First-principles data

1. C32H20Cl4Cu2N2O8 in C2/m: r2SCAN+rVV10 bulk modulus B 13 GPa
2. Sc5CuIn3 in P63/mcm: DFT (r2SCAN) calculated band-gap energy 0.00 eV
3. CsKAuH3 in P63/mmc: DFT (r2SCAN) volume 22.6 Å³ per atom
4. CsNa5Te3 in Cmcm: r2SCAN+rVV10 mean Bader charge on cesium atoms 0.77 e, mean Bader charge on sodium atoms 0.82 e, mean Bader charge on tellurium atoms -1.62 e